First-principles data

hexagonal Ni2SbSe2 [P63/mmc, no. 194] was studied in r2SCAN+rVV10, where its calculated monolayer energy gap equals 0.00 eV.

Within HSE06, orthorhombic PaO2Cl [Cmcm, no. 63] is found to have a calculated monolayer energy gap of 4.48 eV.

orthorhombic ZnCoTeO3Br2 [Pccn, no. 56] was studied in HSE06, where its calculated monolayer energy gap equals 4.30 eV.

Within HSE06, orthorhombic Ni(IO3)2·2H2O [Pbca, no. 61] is found to have a calculated monolayer energy gap of 4.76 eV.

Within HSE06, In(SeO3)Cl [Pbca] is found to have a calculated monolayer energy gap of 5.20 eV.

Within HSE06, SrPb2P2 [R-3m] is found to have a calculated monolayer energy gap of 1.64 eV.

monoclinic SbAtBr2 [C2/m, no. 12] was studied in HSE06, where its calculated monolayer energy gap equals 2.72 eV.

Mn5(TeO3)4Cl2 [P21/c] was studied in HSE06, where its calculated monolayer energy gap equals 3.75 eV.

Within HSE06, AlGeSe [R-3m] is found to have a calculated monolayer energy gap of 1.57 eV.

Within HSE06, monoclinic C12H12O6P2Pb [C2/c, no. 15] is found to have a calculated monolayer energy gap of 5.38 eV.

Within HSE06, triclinic NiLiCl4 [P-1, no. 2] is found to have a calculated monolayer energy gap of 1.58 eV.

Within HSE06, orthorhombic neptunium(III) bromide [Cmcm, no. 63] is found to have a calculated monolayer energy gap of 3.27 eV.

Sr2SI2 [R-3m] was studied in HSE06, where its calculated monolayer energy gap equals 3.99 eV.

Within HSE06, InPo [R3m] is found to have a calculated monolayer energy gap of 1.65 eV.

KHSe3 [P-1] was studied in HSE06, where its calculated monolayer energy gap equals 2.36 eV.

Within HSE06, hexagonal vanadium(IV) selenide [P-6m2, no. 187] is found to have a calculated monolayer energy gap of 0.89 eV.

trigonal Gd2GeI2 [P-3m1, no. 164] was studied in HSE06, where its calculated monolayer energy gap equals 0.58 eV.

triclinic TcNaCl4 [P-1, no. 2] was studied in HSE06, where its calculated monolayer energy gap equals 3.15 eV.

Within r2SCAN+rVV10, trigonal zinc perrhenate [P-3m1, no. 164] is found to have a calculated monolayer energy gap of 4.72 eV, a calculated Eg,dir (monolayer) of 4.75 eV and a calculated SOC-included band gap Eg of the monolayer of 4.67 eV.

monoclinic Y4PS [C2/m, no. 12] was studied in r2SCAN+rVV10, where its calculated monolayer energy gap equals 0.00 eV.

orthorhombic Nb2AsS10 [P21212, no. 18] was studied in HSE06, where its calculated monolayer energy gap equals 2.12 eV.

NiPtS4 [P2/m] was studied in r2SCAN+rVV10, where its calculated monolayer energy gap equals 0.86 eV, its calculated Eg,dir (monolayer) equals 0.93 eV and its calculated SOC-included band gap Eg of the monolayer equals 0.81 eV.

Bi2OS2 [P4/nmm] was studied in HSE06, where its calculated monolayer energy gap equals 1.31 eV.

monoclinic IrCaF6 [C2/m, no. 12] was studied in HSE06, where its calculated monolayer energy gap equals 2.20 eV.

monoclinic MnICl [P21/c, no. 14] was studied in HSE06, where its calculated monolayer energy gap equals 3.75 eV.

Within HSE06, Ag2HgMnCl6 [R3] is found to have a calculated monolayer energy gap of 2.70 eV.

Within HSE06, Ca2Al2Se5 [P-3m1] is found to have a calculated monolayer energy gap of 1.81 eV.

Within r2SCAN+rVV10, rhombohedral VHSe2 [R3m, no. 160] is found to have a calculated monolayer energy gap of 1.75 eV and a calculated Eg,dir (monolayer) of 1.95 eV.

rhombohedral tantalum(IV) telluride [R-3m, no. 166] was studied in r2SCAN+rVV10, where its calculated monolayer energy gap equals 0.00 eV.

orthorhombic Ni2Tl3F7 [Cmmm, no. 65] was studied in HSE06, where its calculated monolayer energy gap equals 4.59 eV.

Within HSE06, trigonal AcTlI [P-3m1, no. 164] is found to have a calculated monolayer energy gap of 0.80 eV.

Within HSE06, monoclinic BiYS3 [P21/m, no. 11] is found to have a calculated monolayer energy gap of 2.45 eV.